Computed values

Calculations on BaAgAuSnSe4 (C2) with r²SCAN+rVV10 shifted to the HSE06 gap yield a RI (long-wavelength limit) of 2.72, an ion-clamped dielectric constant of 7.40, a refractive index at 589 nm of 3.14, a long-wavelength refractive-index anisotropy of 0.255, a birefringence value (Δn) at λ = 589 nm of 0.414 and a lowest photon energy with direct absorption coefficient α_dir ≥ 1 μm⁻¹ of 1.95 eV. Calculations on TlInAl2Br8 (R-3) with r²SCAN+rVV10 shifted to the HSE06 gap yield a RI (long-wavelength limit) of 1.92, an ion-clamped dielectric constant of 3.67, a refractive index at 589 nm of 1.97, a long-wavelength refractive-index anisotropy of 0.010, a birefringence value (Δn) at λ = 589 nm of 0.011 and a νd of 22. Calculations on NaCdVCl6 (P-31c) with r²SCAN+U+rVV10 shifted to the HSE06 gap yield a RI (long-wavelength limit) of 1.81, an ion-clamped dielectric constant of 3.29, a refractive index at 589 nm of 1.86, a long-wavelength refractive-index anisotropy of 0.038, a birefringence value (Δn) at λ = 589 nm of 0.043 and a νd of 24. Calculations on Ba2PtSe (P4/mmm) with r²SCAN+rVV10 shifted to the HSE06 gap yield a RI (long-wavelength limit) of 2.84, an ion-clamped dielectric constant of 8.09, a refractive index at 589 nm of 3.33, a long-wavelength refractive-index anisotropy of 0.087, a birefringence value (Δn) at λ = 589 nm of 0.077 and a lowest photon energy with direct absorption coefficient α_dir ≥ 1 μm⁻¹ of 1.62 eV. Calculations on CePuH2Cl4 (P-6m2) with r²SCAN+rVV10 shifted to the HSE06 gap yield a RI (long-wavelength limit) of 1.86, an ion-clamped dielectric constant of 3.46, a refractive index at 589 nm of 1.89, a long-wavelength refractive-index anisotropy of 0.126, a birefringence value (Δn) at λ = 589 nm of 0.143 and a νd of 39. Calculations on NaLi2Sb (Fm-3m) with r²SCAN shifted to the HSE06 gap yield a RI (long-wavelength limit) of 2.85, an ion-clamped dielectric constant of 8.15, a refractive index at 589 nm of 3.32, a lowest photon energy with direct absorption coefficient α_dir ≥ 1 μm⁻¹ of 2.45 eV, a calculated onset energy in excess of the band gap Eg of 1.23 eV and a lowest photon energy with direct absorption coefficient α_dir ≥ 10 μm⁻¹ of 2.95 eV. With r²SCAN shifted to the HSE06 gap, we obtain for NpO2 (Fm-3m) a RI (long-wavelength limit) of 2.28, an ion-clamped dielectric constant of 5.20, a refractive index at 589 nm of 2.40, a νd of 9.8, a lowest photon energy with direct absorption coefficient α_dir ≥ 1 μm⁻¹ of 3.01 eV and a calculated onset energy in excess of the band gap Eg of 0.30 eV. With r²SCAN+rVV10 shifted to the HSE06 gap, we obtain for TlInGeCl6 (P312) a RI (long-wavelength limit) of 1.94, an ion-clamped dielectric constant of 3.75, a refractive index at 589 nm of 2.00, a long-wavelength refractive-index anisotropy of 0.011, a birefringence value (Δn) at λ = 589 nm of 0.011 and a νd of 21. With r²SCAN shifted to the HSE06 gap, we obtain for Cs2HgPu3O12 (C2/m) a RI (long-wavelength limit) of 2.20, an ion-clamped dielectric constant of 4.82, a refractive index at 589 nm of 2.36, a long-wavelength refractive-index anisotropy of 0.061, a birefringence value (Δn) at λ = 589 nm of 0.116 and a lowest photon energy with direct absorption coefficient α_dir ≥ 1 μm⁻¹ of 2.62 eV. With r²SCAN+U shifted to the HSE06 gap, we obtain for Zn2Cr5(PO4)6 (P-1) a RI (long-wavelength limit) of 1.80, an ion-clamped dielectric constant of 3.23, a refractive index at 589 nm of 1.83, a long-wavelength refractive-index anisotropy of 0.035, a birefringence value (Δn) at λ = 589 nm of 0.036 and a lowest photon energy with direct absorption coefficient α_dir ≥ 1 μm⁻¹ of 2.89 eV. With r²SCAN+U shifted to the HSE06 gap, we obtain for CeIn2GaI6 (R3) a RI (long-wavelength limit) of 2.09, an ion-clamped dielectric constant of 4.37, a refractive index at 589 nm of 2.18, a long-wavelength refractive-index anisotropy of 0.034, a birefringence value (Δn) at λ = 589 nm of 0.041 and a νd of 16. Calculations on Rb4Fe2O5 (C2/c) with r²SCAN+U shifted to the HSE06 gap yield a RI (long-wavelength limit) of 1.76, an ion-clamped dielectric constant of 3.09, a refractive index at 589 nm of 1.80, a long-wavelength refractive-index anisotropy of 0.114, a birefringence value (Δn) at λ = 589 nm of 0.137 and a νd of 22.